Calculated properties

[r2SCAN+rVV10] W(110) with its terrace covered by 0.9 Cl per nm², etch step *WCl2 + *Cl → WCl3(g) (the W is an adatom, and takes Cl from the terrace), lateral cell area of 1.13 nm² (remark: the open-shell product is less sure): zero-point correction to the reaction energy to the separated products = -0.04 eV